Calculated properties

wurtzite GaN [P63mc], Si on N's site, net spin 0 μB at charge +5 and 1 μB at charge +4 by r²SCAN (remark: it has rearranged away from the named sites; one charge is never the lowest (negative U); the same atoms are lower as another defect; an unsure charge correction; the carrier changes its orbital on the way; such barriers missed their lab check, and real ones can be far lower) => Marcus barrier for electron capture in charge state +5 0.64 eV, classical thermal barrier for hole capture from the 1D configuration-coordinate model, starting charge state +4 0.17 eV, Marcus-theory energy barrier to hole capture, initial charge +4 0.16 eV
4H-silicon carbide, beryllium atom occupying a carbon lattice site (Be_C), on the quasi-cubic site of C, net spin 0 μB at charge +2 and 1 μB at charge +1, in a metastable form at charge +1 by DD-r2SCAN (remark: it has rearranged away from the named sites; one charge is never the lowest (negative U); such barriers missed their lab check, and real ones can be far lower) => Marcus barrier for electron capture in charge state +2 1.00 eV, classical thermal barrier for hole capture from the 1D configuration-coordinate model, starting charge state +1 0.53 eV, Marcus-theory energy barrier to hole capture, initial charge +1 0.47 eV
diamond-cubic germanium, gold at a substitutional site (Au_Ge), net spin 0 μB at charge +1 and 1 μB at charge 0 by HISS (remark: the spin is unsure; such barriers missed their lab check, and real ones can be far lower) => Marcus-theory energy barrier to hole capture, initial charge 0 0.01 eV
diamond cubic Si [Fd-3m], vacancy of Si, net spin 1 μB at charge -1 and 0 μB at charge -2 by HISS (remark: the spin is unsure; other motions may carry the capture; the carrier moves to other atoms on the way, and a lower barrier may exist; one vibration describes it poorly; such barriers missed their lab check, and real ones can be far lower) => Marcus-theory energy barrier to hole capture, initial charge -2 0.60 eV
m-HfO2, Tc on Hf's site, net spin 0 μB at charge -3 and 1 μB at charge -4, in a metastable form at charge -3 by HSE06 (remark: one charge is never the lowest (negative U); a lower electronic state was found; the host also self-traps holes; such barriers missed their lab check, and real ones can be far lower) => Marcus-theory energy barrier to hole capture, initial charge -4 2.07 eV
bixbyite indium oxide, chromium atom occupying an indium lattice site (Cr_In), on the In site with 6 O neighbours at a mean 2.19 Å, net spin 2 μB at charge +1 and 3 μB at charge 0, in a metastable form at charge 0 by r²SCAN (remark: from an extrapolated curve; such barriers missed their lab check, and real ones can be far lower) => Marcus barrier for electron capture in charge state +1 0.05 eV
zinc-blende Si₀.₅Ge₀.₅, interstitial manganese (Mnᵢ), an ordered alloy, net spin 5 μB at charge +2 and 4 μB at charge +1 by r²SCAN (remark: the carrier changes its orbital on the way; such barriers missed their lab check, and real ones can be far lower) => Marcus barrier for electron capture in charge state +2 1.54 eV, classical thermal barrier for hole capture from the 1D configuration-coordinate model, starting charge state +1 0.00 eV, Marcus-theory energy barrier to hole capture, initial charge +1 0.00 eV
corundum (alumina), interstitial hydrogen (Hᵢ), net spin 0 μB at charge +1 and 1 μB at charge 0 by DD-r2SCAN (remark: one charge is never the lowest (negative U); other motions may carry the capture; one vibration describes it poorly; from an extrapolated curve; such barriers missed their lab check, and real ones can be far lower) => Marcus-theory energy barrier to hole capture, initial charge 0 0.35 eV
Si2N2O [Cmc21], vacancy of Si, net spin 0 μB at charge 0 and 1 μB at charge -1, in a metastable form at charge 0 by HISS (remark: a lower electronic state was found; one charge is never the lowest (negative U); the carrier changes its orbital on the way; one vibration describes it poorly; such barriers missed their lab check, and real ones can be far lower) => Marcus barrier for electron capture in charge state 0 1.30 eV, classical thermal barrier for hole capture from the 1D configuration-coordinate model, starting charge state -1 0.38 eV, Marcus-theory energy barrier to hole capture, initial charge -1 0.12 eV
quartz (silica) [P3₂21], interstitial carbon (Cᵢ), net spin 0 μB at charge +2 and 1 μB at charge +1 by HSE06 (remark: the same atoms are lower as another defect; one charge is never the lowest (negative U); other motions may carry the capture; the carrier changes its orbital on the way; one vibration describes it poorly; such barriers missed their lab check, and real ones can be far lower) => Marcus barrier for electron capture in charge state +2 0.23 eV
rock-salt magnesium oxide, phosphorus atom occupying an oxygen lattice site (P_O), net spin 0 μB at charge +3 and 1 μB at charge +2 by DD-r2SCAN (remark: it has rearranged away from the named sites; a lower electronic state was found; one charge is never the lowest (negative U); the carrier changes its orbital on the way; one vibration describes it poorly; such barriers missed their lab check, and real ones can be far lower) => Marcus barrier for electron capture in charge state +3 0.25 eV, classical thermal barrier for hole capture from the 1D configuration-coordinate model, starting charge state +2 0.02 eV, Marcus-theory energy barrier to hole capture, initial charge +2 0.01 eV
monoclinic IGZO (InGaZnO₄) [P2/m], defect pair of a vacant indium site and a vacant oxygen site (Vac_In–Vac_O), with its cations ordered, on the In site with 6 O neighbours at a mean 2.19 Å and the O site with 3 In + 1 Zn neighbours at a mean 2.12 Å, net spin 1 μB at charge +2 and 2 μB at charge +1, in a metastable form at charge +2 by DD-r2SCAN (remark: may be a broken-symmetry spin state; one charge is never the lowest (negative U); other motions may carry the capture; from an extrapolated curve; such barriers missed their lab check, and real ones can be far lower) => Marcus barrier for electron capture in charge state +2 1.22 eV
diamond (carbon), beryllium at a substitutional site (Be_C), net spin 2 μB at charge 0 and 1 μB at charge -1 by r²SCAN (remark: the spin is unsure; the carrier changes its orbital on the way; other motions may carry the capture; such barriers missed their lab check, and real ones can be far lower) => Marcus-theory energy barrier to hole capture, initial charge -1 0.52 eV
zinc-blende InP [F-43m], vacancy of P, net spin 1 μB at charge +2 and 0 μB at charge +1 by HSE06 (remark: one charge is never the lowest (negative U); one vibration describes it poorly; from an extrapolated curve; such barriers missed their lab check, and real ones can be far lower) => Marcus barrier for electron capture in charge state +2 0.13 eV, Marcus-theory energy barrier to hole capture, initial charge +1 0.12 eV
beta-silicon nitride, native silicon interstitial (Siᵢ), net spin 1 μB at charge +3 and 0 μB at charge +2, in a metastable form at charge +2 by r²SCAN (remark: one charge would lose its carrier to a band; from an extrapolated curve; such barriers missed their lab check, and real ones can be far lower) => Marcus-theory energy barrier to hole capture, initial charge +2 0.40 eV
monoclinic zirconia, ruthenium atom occupying a zirconium lattice site (Ru_Zr), net spin 2 μB at charge +2 and 3 μB at charge +1 by HSE06 (remark: the spin is unsure; a lower electronic state was found; from an extrapolated curve; such barriers missed their lab check, and real ones can be far lower) => Marcus barrier for electron capture in charge state +2 2.31 eV
monoclinic ordered Hf₀.₅Zr₀.₅O₂ [Pc], platinum atom occupying a hafnium lattice site (Pt_Hf), net spin 0 μB at charge -2 and 1 μB at charge -3, in a metastable form at charge -2 by r²SCAN (remark: it has rearranged away from the named sites; one charge is never the lowest (negative U); the carrier changes its orbital on the way; such barriers missed their lab check, and real ones can be far lower) => Marcus barrier for electron capture in charge state -2 0.02 eV
zinc-blende GaP [F-43m], O on P's site, net spin 0 μB at charge +1 and 1 μB at charge 0 by r²SCAN (remark: this level is far from its measurements; such barriers missed their lab check, and real ones can be far lower) => Marcus-theory energy barrier to hole capture, initial charge 0 0.40 eV
cubic zinc sulfide, tin atom occupying a zinc lattice site (Sn_Zn), net spin 1 μB at charge +1 and 0 μB at charge 0 by r²SCAN (remark: such barriers missed their lab check, and real ones can be far lower) => Marcus barrier for electron capture in charge state +1 0.32 eV, classical thermal barrier for hole capture from the 1D configuration-coordinate model, starting charge state 0 0.48 eV, Marcus-theory energy barrier to hole capture, initial charge 0 0.33 eV
beta-gallium oxide, tungsten atom occupying a gallium lattice site (W_Ga), on the Ga site with 6 O neighbours at a mean 2.00 Å, net spin 1 μB at charge +2 and 2 μB at charge +1 by r²SCAN (remark: the host also self-traps holes; from an extrapolated curve; such barriers missed their lab check, and real ones can be far lower) => Marcus-theory energy barrier to hole capture, initial charge +1 0.48 eV